## tetragonal CuAlSe₂(110) on a tetragonal ZnGeAs₂(110) substrate
r2SCAN+rVV10 results
remark: not checked against measurements
valence offset (film less substrate): -0.35 eV
conduction offset (film less substrate): 0.57 eV

## cubic InSb(100) on a tetragonal InGaSb₂(001) [zincblende (100)] substrate, coincidence cell 4
r2SCAN+rVV10 with HSE06 band edges results
remark: not checked against measurements
valence offset (film less substrate): -0.10 eV
conduction offset (film less substrate): -0.13 eV

## trigonal Te(10-10) on a cubic BaZrO₃(100) substrate
r2SCAN+rVV10 with HSE06 band edges results
valence offset (film less substrate): 2.06 eV
conduction offset (film less substrate): -2.21 eV

## Pm-3m Rb3AuO(110) on Pbam Bi2Al4O9(010)
r2SCAN+rVV10 with HSE06 band edges results
valence offset (film less substrate): 2.53 eV
conduction offset (film less substrate): -0.35 eV